Computed values

gaseous GaBr3(C2H4), name: tribromo(ethylene)gallium by G0W0@ωB97X-D3(BJ)//ωB97X-D3(BJ) (remark: not checked against measurements) -> binding energy of occupied level 14, counted from the highest, with levels of like energy grouped 27.6 eV
gaseous GaCl2(OPh), name: dichloro(phenoxo)gallium by G0W0@ωB97X-D3(BJ)//ωB97X-D3(BJ) (remark: not checked against measurements) -> binding energy of occupied level 14, counted from the highest, with levels of like energy grouped 15.8 eV, binding energy of occupied level 15, counted from the highest, with levels of like energy grouped 16.7 eV, binding energy of occupied level 16, counted from the highest, with levels of like energy grouped 17.7 eV, binding energy of occupied level 17, counted from the highest, with levels of like energy grouped 19.6 eV, binding energy of occupied level 18, counted from the highest, with levels of like energy grouped 20.1 eV, binding energy of occupied level 19, counted from the highest, with levels of like energy grouped 23.3 eV
gaseous [GaI3]2, name: gallium triiodide dimer by G0W0@ωB97X-D3(BJ)//ωB97X-D3(BJ) (remark: not checked against measurements) -> binding energy of occupied level 14, counted from the highest, with levels of like energy grouped 21.2 eV, binding energy of occupied level 15, counted from the highest, with levels of like energy grouped 21.4 eV, binding energy of occupied level 16, counted from the highest, with levels of like energy grouped 21.8 eV, binding energy of occupied level 17, counted from the highest, with levels of like energy grouped 22.7 eV, binding energy of occupied level 18, counted from the highest, with levels of like energy grouped 27.5 eV
gaseous GaMe2(CH2Ph), name: (benzyl)dimethylgallium by G0W0@ωB97X-D3(BJ)//ωB97X-D3(BJ) (remark: not checked against measurements) -> binding energy of occupied level 14, counted from the highest, with levels of like energy grouped 16.9 eV, binding energy of occupied level 15, counted from the highest, with levels of like energy grouped 18.8 eV, binding energy of occupied level 16, counted from the highest, with levels of like energy grouped 19.6 eV, binding energy of occupied level 17, counted from the highest, with levels of like energy grouped 21.6 eV, binding energy of occupied level 18, counted from the highest, with levels of like energy grouped 23.4 eV, binding energy of occupied level 19, counted from the highest, with levels of like energy grouped 24.2 eV
gaseous Ge(iPr)Cl3, name: trichloro(isopropyl)germane by G0W0@ωB97X-D3(BJ)//ωB97X-D3(BJ) (remark: not checked against measurements) -> binding energy of occupied level 14, counted from the highest, with levels of like energy grouped 20.3 eV, binding energy of occupied level 15, counted from the highest, with levels of like energy grouped 23.0 eV, binding energy of occupied level 16, counted from the highest, with levels of like energy grouped 24.9 eV, binding energy of occupied level 17, counted from the highest, with levels of like energy grouped 25.4 eV, binding energy of occupied level 18, counted from the highest, with levels of like energy grouped 26.3 eV
gaseous Si(nPr)(OMe), name: methoxo(propyl)silicon by G0W0@ωB97X-D3(BJ)//ωB97X-D3(BJ) (remark: not checked against measurements) -> binding energy of occupied level 14, counted from the highest, with levels of like energy grouped 22.0 eV, binding energy of occupied level 15, counted from the highest, with levels of like energy grouped 22.6 eV, binding energy of occupied level 16, counted from the highest, with levels of like energy grouped 24.7 eV, binding energy of occupied level 17, counted from the highest, with levels of like energy grouped 31.2 eV
gaseous GaBr3(SMe2), name: tribromo(dimethyl sulfide)gallium by G0W0@ωB97X-D3(BJ)//ωB97X-D3(BJ) (remark: not checked against measurements) -> binding energy of occupied level 14, counted from the highest, with levels of like energy grouped 23.4 eV, binding energy of occupied level 15, counted from the highest, with levels of like energy grouped 23.8 eV, binding energy of occupied level 16, counted from the highest, with levels of like energy grouped 24.0 eV, binding energy of occupied level 17, counted from the highest, with levels of like energy grouped 26.8 eV, binding energy of occupied level 18, counted from the highest, with levels of like energy grouped 26.9 eV, binding energy of occupied level 19, counted from the highest, with levels of like energy grouped 27.0 eV